Computed values

## Ba₃In₂P₄ in C2/c
phonons at Γ and the response to a field (r2SCAN+rVV10) results
static relative permittivity supplied to AMSET: 18.2
effective polar phonon energy: 26 meV

## Zr₅CSb₃(21-30) in P6₃/mcm
r2SCAN results
work function φ: 4.1 eV

## K₃BAs₂ in C2/c
HSE06 results
theoretical energy gap: 2.0 eV

## Ag₃HgBr₃ in C2/m
r2SCAN+rVV10 results
ρ_calc: 6.74 g/cc
energy relative to competing phases: 117 meV/atom
energy of cohesion: 2.37 eV per atom

## Nd₅CoTe₂ in Pbam
r2SCAN+DMFT at 600 K with a fixed double counting results
remark: with mostly assumed scattering
paramagnetic PF (DMFT, 600 K): 0.1 μW/(cm K²)
electronic contribution to the thermal conductivity of the paramagnetic phase at 600 K (DMFT): 12.0 W/(m·K)

## 2H-CdI2 in P-3m1
r2SCAN+rVV10, averaged at 300 K results
direction-averaged hole mass: 0.91 mₑ

## MgZn₃Te₄(102) in I-42m
r2SCAN results
VBM depth below vacuum: 5.6 eV

## MoNiP in P-62m
r2SCAN results
modulus of rigidity: 101 GPa
Young's modulus (Y): 268 GPa